Calculated properties

L10 AuPd (space group P4/mmm) by SevenNet-l3i5 (machine-learned potential) → energy relative to the P4/nmm ordering -44.79 meV atom⁻¹
tetragonal InN2Y (space group P4/mmm) by r²SCAN (remark: doubtful: it includes the strain energy of another functional's geometry) → energy relative to the P4/nmm ordering 42.68 meV atom⁻¹